| Crystal | Case | Method | Remark | Result |
|---|---|---|---|---|
| SiH2N(CH3)2 adsorbed on Si-terminated ZrSi2(021) (axes c < a < b) | - | rev-vdW-DF2 | - | Bader net charge Q_ads -0.04 e; adsorption-induced work function change at a coverage of one adsorbate per 0.92 nm² -0.63 eV; maximum harmonic vibrational wavenumber of the adsorbate 3009 cm-1 |
| non-crystalline In–Ga–Zn oxide with [In]:[Ga]:[Zn] = 4:2:3 | O atom (bonded to 2 In, 1 Ga and 1 Zn; 2.77 Å from the defect) at an O vacancy holding two H (charge +2; as one H on metal and a hydroxyl; the missing O was bonded to 3 In; nearest metals In at 2.0 Å, In at 2.2 Å, In at 2.2 Å, Ga at 3.0 Å and Zn at 3.1 Å) | r²SCAN | such values missed their lab check; a learned potential made the glass | ¹⁷O quadrupole coupling constant (C_Q) -2.59 MHz; EFG asymmetry parameter η 0.68 |